Computed values

Compound  Case  Theory  Remark  Result
asymmetric 46.4° grain boundary (12 -11 5)/(16 -3 -5) (Σ29) in fluorite CoSi2  -  r²SCAN + Landauer transport  this method missed its lab check on pure metals' clean boundaries; a lower structure may exist; may not be converged  RA product 2.02 fΩ m²; average electron reflection coefficient, incident from the (12 -11 5) grain 62.3 %; average electron reflection coefficient, incident from the (16 -3 -5) grain 61.6 %; G/A (Landauer) 0.3067 ×10¹⁵ S/m²
Σ89 (994)[1-10] symmetric tilt grain boundary in bcc W  -  LAK + Landauer transport  the same calculation in r2SCAN missed its lab check  RA product 1.60 fΩ m²; mean probability of electron backscattering at the interface 53.5 %; G/A (Landauer) 0.3356 ×10¹⁵ S/m²
bcc molybdenum (110) junction with a 7-atomic-plane N-terminated rock-salt TaN(111) liner  listed from the bottom up, matched at 6:5:6 surface cells, strained by up to 0.9%, each crystal's close-packed rows turned from the last one's by 19° then 19°  LAK + Landauer transport  the same calculation in r2SCAN missed its lab check on sharp joins of pure metals; an idealized interface  RA product 3.45 fΩ m²; mean probability of electron backscattering at the interface 79.3 %; G/A (Landauer) 0.2297 ×10¹⁵ S/m²
Σ37 (610)[001] symmetric tilt grain boundary in fcc Rh  -  r²SCAN + Landauer transport  this method missed its lab check  RA product 0.295 fΩ m²; mean probability of electron backscattering at the interface 41.2 %; G/A (Landauer) 1.396 ×10¹⁵ S/m²
Σ5 (210)[001] symmetric tilt grain boundary in rock-salt HfN  -  LAK + Landauer transport  the same calculation in r2SCAN missed its lab check on pure metals' clean boundaries  RA product 1.13 fΩ m²; mean probability of electron backscattering at the interface 55.9 %; G/A (Landauer) 0.4935 ×10¹⁵ S/m²
Σ11 (554)/(-1-18)[1-10] asymmetric tilt grain boundary in fcc Cu  -  PBEsol + Landauer transport  the same calculation in r2SCAN missed its lab check; may depend on the cell's size; the boundary changed form in its last relaxation  RA product 0.154 fΩ m²; average electron reflection coefficient, incident from the (554) grain 14.3 %; average electron reflection coefficient, incident from the (-1-18) grain 15.1 %; G/A (Landauer) 0.9553 ×10¹⁵ S/m²
fcc Ir(111) / Mo-terminated A15 Mo3Si(001) junction  listed from the bottom up, matched at 15:4 surface cells, strained by up to 1.1%, each crystal's close-packed rows turned from the last one's by 14°  PBEsol with spin–orbit coupling + Landauer transport  the same calculation in r2SCAN missed its lab check on sharp joins of pure metals; an idealized interface; may not be converged  RA product 1.43 fΩ m²; average electron reflection coefficient, incident from the bottom Ir 76.5 %; ⟨R⟩ from the top Mo₃Si side 45.9 %; G/A (Landauer) 0.4267 ×10¹⁵ S/m²
bcc Mo(001) / Ru-terminated CsCl-type RuAl(001) junction  listed from the bottom up, strained by up to 2.8%, close-packed rows parallel  PBEsol + Landauer transport  the same calculation in r2SCAN missed its lab check on sharp joins of pure metals; an idealized interface  RA product 3.48 fΩ m²; mean probability of electron backscattering at the interface 82.3 %; G/A (Landauer) 0.2366 ×10¹⁵ S/m²